formula	space group	case	theory	remark	result
cubic Al	#225	silicon as a solute on the (111) face, unreconstructed stepped (332) surface, 13.1 Å wide terraces, close-packed B steps with triangular microfacets, one first-layer Al at the terrace center replaced by Si every 8.5 Å parallel to the step	GGA-PBEsol	-	height above the unrelaxed terrace -0.15 Å; shortest Si-Al distance 2.71 Å
wurtzite AlN with Ga on 4.17% of the cation sites and Gd on 4.17% of the cation sites	-	stress-free, one quasi-random Al44Ga2Gd2N48 cell, uniform polarization reversal through the layered hexagonal structure	r²SCAN+rVV10	-	spontaneous polarization (half the charge switched along c) 131.5 μC/cm²; mean travel of the anions relative to the cations 1.183 Å; effective charge of an anion over its travel -2.97 e
hexagonal NTa	#187	zinc diffusion via vacancies, substitutional on the N site, paired with V_N	r²SCAN	this method missed its lab check; may not be converged with the cell's size	activation energy of diffusion at a fixed vacancy concentration 2.81 eV
atomic Cl on the Ni-terminated δ-Ni2Si(100) surface	-	b<a<c axes, Cl at 1.9 atoms per nm², energetically preferred site	rev-vdW-DF2	-	height of Cl above the clean surface's top atoms 1.66 Å; distance from Cl to the nearest Ni 2.29 Å; Bader charge of Cl -0.47 e